Simulation summary

| formula | symmetry | case | method | remark | result |
|---|---|---|---|---|---|
| α-quartz O2Si | P3221, trigonal | complex of a vacancy on the silicon sublattice and hydrogen in an interstitial position, most favourable atomic arrangement for each defect charge | HSEsol | depends on the cell's size; not checked against measurements | defect relaxation volume in charge state -1 at E_F = E_VBM -45.0 Å3; relaxation volume in charge state -1 with the Fermi level at the conduction band minimum -61.7 Å3; strain derivative of the defect formation energy, dE_f/dε, for biaxial tension in the (001) plane, q = -1, E_F at the VBM 91 meV/%; rate of change of the formation energy with uniaxial-stress tensile strain along [100], q = -1, Fermi energy at the valence band edge, lowest value over orientations -25 meV/%; formation energy change per unit tensile strain under [100] uniaxial stress, highest value over orientations, q = -1, E_F at the valence band maximum 77 meV/% |
| monoclinic HfO2 | P21/c, monoclinic | complex of silicon substituting for hafnium and a vacancy on the oxygen sublattice, O site type: 3 × Hf at mean 2.08 Å, spin polarization 0 μB at q = 0 and 1 μB at q = -1 | r2SCAN | - | generalised configuration coordinate offset ΔQ between the 0 and -1 charge states 5.36 amu^½ Å; peak atomic displacement for the 0/-1 charge-state pair 0.62 Å |
| amorphous oxide with a metal composition of In:Ga:Zn = 2:1:3 | - | O atom (bonded to 3 In and 1 Zn; 3.07 Å from the defect) at interstitial H (charge -1; as a hydroxyl; nearest metals In at 2.5 Å, In at 2.5 Å, Zn at 2.9 Å, In at 2.9 Å and Zn at 3.0 Å) | HSE06 on r²SCAN geometries | such values missed their lab check; a learned potential made the glass; metals trap two of the electrons, and in HSE06 such forms are almost never as stable as charge +1; includes a lasting rearrangement of the glass | ¹⁷O quadrupolar coupling constant C_Q 3.83 MHz |
| elementary step NH3(ads) → NH2(ads) + H(ads) on Mo(110) at a toluene precoverage of 1.1 nm⁻² | - | slab cell with a surface area of 1.75 nm² | rev-vdW-DF2 | this method missed its lab check on clean surfaces' barriers; any barrier to entering the layer is left out | transition-state energy referenced to the vapor-phase reactant -0.27 eV |
| CH3CHOH on EtCp-precovered Ir(111) (1.9 EtCp/nm²) | - | slab cell with a surface area of 1.61 nm² | RPBE//rev-vdW-DF2 | the same calculation in rev-vdW-DF2 missed its lab check on clean surfaces; the clean surface's cell may differ in width | weakening of adsorption relative to the clean surface (positive if weaker) 0.00 eV |
| Si2H6* → SiH3SiH2* + H* on Ni/Si-terminated NiSi(111) with 1.9 (EtCp) per nm² already adsorbed | - | slab cell with a surface area of 1.54 nm² | optB88-vdW//rev-vdW-DF2 | not checked against measurements | ΔE_rxn (species adsorbed separately) -1.26 eV |
| zincblende InP | - | tungsten substituting for indium, total magnetic moment 2 μB for q = +1 and 1 μB for q = 0 | DD-r²SCAN | such values missed their lab check | photoluminescence linewidth at 0 K for recombination of a valence-band hole with the defect in charge state 0 0.11 eV |
| 4H-CSi | P63mc, hexagonal | aluminum substituting for carbon, quasi-cubic C site, spin moment 1 μB in charge state +4 and 2 μB in charge state +3 | HSE06 | it has rearranged away from the named sites; the spin is unsure | generalised configuration coordinate offset ΔQ between the +4 and +3 charge states 6.90 amu^½ Å; peak atomic displacement for the +4/+3 charge-state pair 1.25 Å |
| Lu:Hf0.5Zr0.5O2 in the antipolar Pbca phase, 6.25 cation% Lu, with compensating V_O on 1.56% of O sites | - | on a (111) polar-phase template at +2% epitaxial strain, in its own energetically favored orientation, one Hf15Zr15Lu2O63 quasirandom configuration | HSE06 on r²SCAN+rVV10 geometries | not checked against measurements | calculated energy band gap (counting any defect levels) 5.16 eV |
| isolated W atom adsorbed at the B-type ledge of Os(0001) (triangular microfacet geometry) | - | - | PBEsol | - | ΔE(terrace → step foot) -0.892 eV |
| slab of Si(111) whose top-layer atoms are each capped with one Cl | - | etch step (*Si)3SiCl + H2O(g) → (*Si)3Si(OH) + HCl(g) (H2O replacing Cl), A_cell = 1.15 nm² | transition-state theory on HSE06-D3(BJ)//r²SCAN+rVV10 with a CCSD(T) cluster correction | r2SCAN+rVV10 missed its lab check on barriers | base-10 logarithm of the reaction rate in s⁻¹ per unoccupied site, starting from the gaseous reactant at 1 Torr and 25 °C -18.6; base-10 logarithm of the reaction rate in s⁻¹ per unoccupied site, starting from the gaseous reactant at 1 Torr and 250 °C -10.0; base-10 logarithm of the reaction rate in s⁻¹ per unoccupied site, starting from the gaseous reactant at 1 Torr and 600 °C -5.3 |
| Pca2₁ Hf0.75Zr0.25O2 with 3.12% Si on the cation sites | - | stress-free, single Hf23Zr8SiO64 special quasirandom structure, collective polarization reversal through the Pbcm intermediate with oxygen crossing the cation planes | HSE06 on r²SCAN+rVV10 geometries | not checked against measurements | switching barrier E_b 199.9 meV per formula unit |
| aqueous conversion of [La(C10H12N2O8)(H2O)3]⁻ (roughly capped square antiprismatic, singlet, ligand bound by 2 amine N and 4 carboxyl O) to [La(C10H12N2O8)(H2O)]⁻ (pentagonal bipyramidal, singlet, ligand bound by 2 amine N and 4 carboxyl O) | - | balanced by liquid water; ligand, in any protonation state: ethylenediaminetetraacetate | LC-ωPBE-D3(BJ)/SMD//B3LYP-D4 with no outer waters | not checked against measurements | change in standard Gibbs free energy at 25 °C -22.3 kJ mol⁻¹ |
| wurtzite GaN | - | mercury substituting for gallium, charge +1, spin 1, about Cs symmetry, nucleus: Ga with 4 N at 1.93 to 1.94 Å, 1.94 Å from the atom with the most spin, mean of 2 alike | HSE06 | the isotropic part lacks core polarization | ⁶⁹Ga isotropic hyperfine coupling -45.1 MHz; axial hyperfine coupling constant b of ⁶⁹Ga (with A∥ = a + 2b) 0.69 MHz |
| interstitial O near the interface of amorphous Al2O3 on amorphous In3GaZn2O8 | - | 2.3 Å into the amorphous Al2O3 from interface 1, bonded to 2 O at charge +2, bonded to 1 Al + 1 In + 1 Zn at charge -2, Fermi level at the VBM of amorphous In3GaZn2O8, against O2 molecules | HISS | one site in one model; not converged with the cell's size; its depth differs with its charge; not checked against measurements | E^f (q = +2) -1.07 eV |
| theta-Al2O3 | - | diffusion of oxygen-site sulfur via oxygen vacancies, path: the lowest for long-range travel along one line, charge +2 | PBEsol | not checked against measurements | activation barrier for hopping 1.99 eV |
| Hf_Mo in a-MoN | - | mean value over the sites sampled | RPBE on r²SCAN geometries | not checked against measurements; a learned potential made the glass; some hops don't start from their lowest state; sites were chosen for an easy hop of the host's atom | energy barrier for hopping into an adjacent Mo vacancy 0.64 eV |
| gaseous Y(NMe2)3 | - | name: tris(dimethylamido)yttrium | ωB97M-V//ωB97X-D3(BJ) | not checked against measurements | first vertical ionization energy 7.43 eV; adiabatic ionization energy (AIE) 6.86 eV; vertical electron affinity (VEA) 0.03 eV; electron affinity (adiabatic) 0.34 eV; negative-ion vertical detachment energy 0.53 eV |
| amorphous oxide with a metal composition of In:Ga:Zn = 3:2:1 | - | Ga atom (bonded to 4 O; 2.61 Å from the defect) at an O vacancy (charge 0; the missing O was bonded to 2 In and 1 Ga; nearest metals In at 1.7 Å, In at 1.9 Å, Ga at 2.6 Å, Ga at 3.1 Å and Ga at 3.4 Å) | LAK on r²SCAN geometries | such values missed their lab check; a learned potential made the glass | C_Q (e²qQ/h) of ⁷¹Ga 22.7 MHz |
| Bi/Al(110) (single adatom) | - | - | RPBE | the same calculation in r2SCAN+rVV10 missed its lab check on metal adatoms | adatom binding energy relative to the free atom (negative = bound) -2.931 eV |
| the gas-phase dissociation V(SiH3)3⁻ (rearranged) → V(SiH3)2⁻ + SiH3 | - | - | ωB97M-V//ωB97X-D3(BJ) | not checked against measurements | dissociation energy at 0 K 2.34 eV |
| hydroxyl-covered wurtzite-type ZnO(0001) bearing 5.6 bridge-bonded OH groups per square nanometer | - | surface Zn atom (bonded to 3 O, and to O of the adsorbate; 1.3 Å below the adsorbate-free surface's top heavy atom; one of 2 alike) beside the adsorbed product of the step OH* + tBuOH → OtBu* + H2O, adsorbed at a surface density of 0.92 × 10¹⁴ per cm² | HSE06 ΔSCF on r²SCAN+rVV10 geometries | the slab has an unscreened polarization field; the slab's own field lowers the top's lines by roughly 0.2 eV against the substrate's; its calibration, in a metal, may not carry over; the product may have lower forms | Zn 2p3/2 core ionization energy (relative to the vacuum level of the surface with no adsorbate, calibrated using one experimental peak) 1024.37 eV |
| amorphous Ga2O3 | - | Ga atom (bonded to 4 O; 3.39 Å from the defect) (the lower in coupling of 2 such) at interstitial H (charge -1; as a hydroxyl; nearest metals Ga at 2.4 Å, Ga at 2.6 Å, Ga at 3.0 Å, Ga at 3.4 Å and Ga at 3.4 Å) | LAK on r²SCAN geometries | such values missed their lab check; a learned potential made the glass; metals trap two of the electrons; includes a lasting rearrangement of the glass | C_Q (e²qQ/h) of ⁷¹Ga -20.2 MHz |
| amorphous Ga-Zn mixed oxide with a molar Ga-to-Zn ratio of 5:1 | - | O atom (bonded to 3 Ga at 1.85 to 1.89 Å), quenched structure 5, no defects | r²SCAN with semicore states | such values missed their lab check; a learned potential made the glass | ¹⁷O quadrupolar coupling constant C_Q 5.56 MHz |
| Nb6 cluster adsorbed on monolayer MoTe2 | - | non-reacted adsorption configuration | HSE06+D3(BJ)//r²SCAN+rVV10 | the same calculation in r2SCAN+rVV10 missed its lab check; the program warned about an electronic state; the flat form isn't level | total energy difference, heaped or upright configuration minus flat-lying configuration -1.68 eV |
| hydroxylated hexagonal La2O3(0001), with 10.0 OH per nm² | - | O atom (bonded to H and C, and to La of the surface; donating an H bond to O) of intact adsorbed HCOOH, coverage 0.83 per nm² | r²SCAN ΔSCF on r²SCAN+rVV10 geometries | not checked against measurements; one of several forms of this termination; the surface is metastable, as it has a lower form; at best metastable, as a reacted form is lower; a bond of the surface opens; a little less sure, as it converged slowly | BE(O 1s) − BE(O 1s of O bonded to H and C in gaseous HCOOH) -4.79 eV; final-state (screening) part of the O 1s shift relative to O bonded to H and C in gaseous HCOOH -2.21 eV |
| amorphous oxide with a metal composition of In:Ga:Zn = 1:3:6 | - | Ga atom (bonded to 4 O; 3.67 Å from the defect) at an O vacancy with one H 2.9 Å away (charge -1; as H on metal; the missing O was bonded to 1 Ga and 3 Zn; the metals nearest to the vacant site are Zn at 1.7 Å, Ga at 1.7 Å, Zn at 1.7 Å, Zn at 2.6 Å and Zn at 2.9 Å) | LAK on r²SCAN geometries | such values missed their lab check; a learned potential made the glass; metals trap two of the electrons, and in HSE06 such forms are almost never as stable as charge +1 | C_Q (e²qQ/h) of ⁷¹Ga 23.6 MHz |
| amorphous SiBCN with 8% H (modelled as Si28B24N54C8H10) | - | one NO molecule, at one cell's lowest site, centred 2.65 Å from the nearest atom of the undisturbed glass, closest contact O to H 2.35 Å | r²SCAN+rVV10 | not checked against measurements; the glass is a bond-switching model; the search can miss sites where the gas takes an electron or reacts; for the intact gas, which may also react with the glass | solution energy E_sol (gas-phase reference, negative = bound) -0.44 eV; solution-energy zero-point correction ΔE_ZPE 0.03 eV |
| Pca2₁ HfO2 with 6.25% Sc on cation sites, compensated by vacancies on 1.56% of O sites | - | (001) epitaxial film, -1% biaxial strain, alloy modeled by one Hf30Sc2O63 SQS, polarization reversal of 32 formula units along the lowest path found without constraints | LDA | not checked against measurements; the path passes a structure below both polar states | switching barrier E_b 32.1 meV per formula unit |
| Ge dangling-bond defect of the Ge_2O≡Ge type near the interface of HfO2 on Ge(001) | - | 0.4 Å into the Ge from interface 2, the lower (001) face of Ge against HfO2, total charge 0, reaction: Ge-H + H2O → Ge-OH + H2 | r²SCAN+rVV10 | one path at one site in one model; an end point may not be fully relaxed; may include a change elsewhere in the stack; not checked against measurements | ΔE of the final state (reference: passivated site alone at q = 0 and free H2O) -0.49 eV |
| hafnon (HfO4Si) | - | complex of phosphorus substituting for silicon and a vacancy on the silicon sublattice, charge state 0, C1 symmetry | HSE06 at r²SCAN's lattice | - | mean separation of the defect's phosphorus atom from 4 neighbouring oxygen atoms 1.538 Å; O-O bond distance at the defect site 1.303 Å |
| Ni substituting for Si at the (113) twin boundary in C54 TiSi2 | - | one solute atom per 0.72 nm², with a the shortest axis and c the longest | r2SCAN | not checked against measurements; the fracture surfaces are metastable; may depend strongly on the coverage | Rice-Wang change in cleavage work per impurity atom (negative when embrittling), impurity at its minimum-energy site on either cleaved surface 0.45 eV; areal change in separation energy caused by the solute, for the most favorable site on either fracture surface 0.10 J/m2; E_seg^FS (substitutional in bulk TiSi2 → lowest-energy site on either fracture surface, negative = bound) -1.83 eV |